Calculated properties

Calculations on Li3 Mg6 O12 Ta1 Ti1 (space group F222, no. 22) with r²SCAN yield a volumetric mass density of 4.42 g cm⁻³ and an E$_{coh}$ per atom of 5.58 eV per atom.